compound & symmetry & functional & result \\
\hline
VMnAs (vanadium manganese arsenide) & P4/nmm, tetragonal & DFT (r2SCAN) & unscreened free-carrier plasma energy ħω_p 2.36 eV; smallest principal Drude plasma energy ħω_p 1.98 eV; lowest volume plasmon energy E$_{p}$ 20.13 eV; solar energy absorption of an opaque layer 47 %; visible transmittance T$_{vis}$ at a film thickness of 10 nm 27 %; hyperbolic bandwidth 0.00 eV \\
intermetallic CoNiPd$_{4}$ & Cmmm, orthorhombic & DFT (r2SCAN) & unscreened free-carrier plasma energy ħω_p 5.82 eV; smallest principal Drude plasma energy ħω_p 5.26 eV; lowest volume plasmon energy E$_{p}$ 7.94 eV; −ε$_{1}$/ε$_{2}$ at 633 nm 0.63; solar energy absorption of an opaque layer 29 %; visible transmittance T$_{vis}$ at a film thickness of 10 nm 20 % \\
intermetallic Sr$_{4}$Pt$_{2}$Al$_{3}$ & C2/m, monoclinic & DFT (r2SCAN) & unscreened free-carrier plasma energy ħω_p 3.00 eV; smallest principal Drude plasma energy ħω_p 2.33 eV; lowest volume plasmon energy E$_{p}$ 8.58 eV; −ε$_{1}$/ε$_{2}$ at 633 nm 0.63; solar energy absorption of an opaque layer 41 %; visible transmittance T$_{vis}$ at a film thickness of 10 nm 43 % \\
intermetallic Ni$_{6}$IrZn$_{5}$ & Immm, orthorhombic & DFT (r2SCAN) & unscreened free-carrier plasma energy ħω_p 3.28 eV; smallest principal Drude plasma energy ħω_p 3.06 eV; lowest volume plasmon energy E$_{p}$ 13.30 eV; −ε$_{1}$/ε$_{2}$ at 633 nm 0.59; solar energy absorption of an opaque layer 34 %; visible transmittance T$_{vis}$ at a film thickness of 10 nm 25 % \\
intermetallic AcURu$_{2}$ & R$\bar{3}$m, rhombohedral & DFT (r2SCAN) & unscreened free-carrier plasma energy ħω_p 2.64 eV; smallest principal Drude plasma energy ħω_p 1.87 eV; lowest volume plasmon energy E$_{p}$ 13.58 eV; solar energy absorption of an opaque layer 44 %; visible transmittance T$_{vis}$ at a film thickness of 10 nm 16 %; hyperbolic bandwidth 0.00 eV \\
Hf$_{2}$AlN (hafnium aluminum nitride) & R$\bar{3}$m, rhombohedral & DFT (r2SCAN) & unscreened free-carrier plasma energy ħω_p 4.49 eV; lowest volume plasmon energy E$_{p}$ 16.06 eV; solar energy absorption of an opaque layer 45 %; visible transmittance T$_{vis}$ at a film thickness of 10 nm 21 %; hyperbolic bandwidth 0.00 eV; ⟨ε$_{2}$^inter⟩ (800–2500 nm) 24 \\
intermetallic BaAu$_{9}$In$_{2}$ & R$\bar{3}$m, rhombohedral & DFT (r2SCAN) & unscreened free-carrier plasma energy ħω_p 4.28 eV; smallest principal Drude plasma energy ħω_p 4.06 eV; −ε$_{1}$/ε$_{2}$ at 633 nm 0.40; solar energy absorption of an opaque layer 33 %; visible transmittance T$_{vis}$ at a film thickness of 10 nm 30 %; hyperbolic bandwidth 0.00 eV \\
TiAs2Te6 & C2/m & r²SCAN+rVV10 & unscreened free-carrier plasma energy ħω_p 3.57 eV; smallest principal Drude plasma energy ħω_p 2.24 eV; lowest volume plasmon energy E$_{p}$ 17.81 eV; solar energy absorption of an opaque layer 43 %; visible transmittance T$_{vis}$ at a film thickness of 10 nm 22 %; hyperbolic bandwidth 0.08 eV \\
Ti4AuGeN2 & P-6m2 & DFT (r2SCAN) & unscreened free-carrier plasma energy ħω_p 3.51 eV; smallest principal Drude plasma energy ħω_p 1.80 eV; lowest volume plasmon energy E$_{p}$ 15.41 eV; solar energy absorption of an opaque layer 40 %; visible transmittance T$_{vis}$ at a film thickness of 10 nm 22 %; hyperbolic bandwidth 0.00 eV \\
TaNbCS$_{2}$ & P3m1, trigonal & r²SCAN+rVV10 & unscreened free-carrier plasma energy ħω_p 3.98 eV; smallest principal Drude plasma energy ħω_p 1.09 eV; lowest volume plasmon energy E$_{p}$ 7.13 eV; solar energy absorption of an opaque layer 52 %; visible transmittance T$_{vis}$ at a film thickness of 10 nm 50 %; hyperbolic bandwidth 0.98 eV \\
intermetallic Hf$_{2}$Pd$_{9}$Bi & P4/mmm, tetragonal & DFT (r2SCAN) & unscreened free-carrier plasma energy ħω_p 2.53 eV; smallest principal Drude plasma energy ħω_p 1.63 eV; solar energy absorption of an opaque layer 43 %; visible transmittance T$_{vis}$ at a film thickness of 10 nm 12 %; hyperbolic bandwidth 0.00 eV; ⟨ε$_{2}$^inter⟩ (800–2500 nm) 28 \\
intermetallic Ca$_{3}$Pt$_{2}$Bi$_{3}$ & Cmcm, orthorhombic & r²SCAN+rVV10 & unscreened free-carrier plasma energy ħω_p 2.61 eV; smallest principal Drude plasma energy ħω_p 2.19 eV; lowest volume plasmon energy E$_{p}$ 12.49 eV; solar energy absorption of an opaque layer 53 %; visible transmittance T$_{vis}$ at a film thickness of 10 nm 31 %; hyperbolic bandwidth 0.00 eV \\